With HSE06 hybrid DFT, we obtain for Pb substituting for Tl in Tl2PdHgCl6 (C2/m) (1 in 6) (remark: doubtful: it includes the strain energy of another functional's geometry) a substitution energy E_sub of 0.54 eV.
Calculations on W incorporated on the Mo sublattice (W(Mo)) (site 2 of 2) in tetragonal Mo₃V₅ (P4/mmm, no. 123) (1 in every 12 substituted) with HSE06 hybrid DFT yield a substitution energy E_sub of 0.12 eV.
With GGA-PBEsol, we obtain for orthorhombic Mo₄Ta₄Nb (Imm2, no. 44) a ΔE_f of -0.15 eV atom⁻¹.
Calculations on a neutral missing N atom (V(N)) (site 2 of 2) in orthorhombic MnSr₃N₃ (Cmcm, no. 63) (28-atom supercell, elemental reference states) with r2SCAN meta-GGA yield a formation energy of 2.78 eV.